First-principles data

SiC [No. 186], fluorine replacing carbon at the silicon-core 90° Shockley partial basal dislocation, 4H polytype, Burgers vector 1/3⟨1-100⟩, line along ⟨11-20⟩, glide plane (0001), core structure: glide set, with the single-period reconstruction, one defect per 12.3 Å of line; r²SCAN; nearest-neighbour distance of F in the bulk, charge state +1 1.79 angstrom; Löwdin partial charge of F in the bulk for the +1 charge state -0.42 e